crystal	space group	theory	result
Gd2ZnO4	C2/m, monoclinic	HSE06	electronic permittivity 3.69; refractive index 1.92; birefringence 0.050; reflectance below the gap 0.100; electronic polarisability 11.6 Å³ per formula unit
ZnGa4As4S	R3m, rhombohedral	r²SCAN	energy above hull 22 meV/atom; cohesive energy 3.26 eV/atom; density 5.06 g/cm³